Calculated properties

compound	space group	case	method	result
MoWGe2Si2	Amm2	Hf_W defect, 16.7% Hf-doped	PBE	density of states within about 0.4 eV of the Fermi level 0.259 states/eV per atom
Mn2BaP2	I4/mmm	C_P defect, 1 of 10 replaced	PBEsol	density of states within about 0.4 eV of the Fermi level 0.744 states/eV per atom; spin polarisation near the Fermi level -34.63 %; net spin moment of the cell 12.29 μB; largest spin moment on one atom 1.254 μB
Ti2TaGe3	P2/c	-	BLYP	density of states within about 0.4 eV of the Fermi level 0.634 states/eV per atom
VTaTiN3	C2	-	rSCAN	density of states within about 0.4 eV of the Fermi level 0.546 states/eV per atom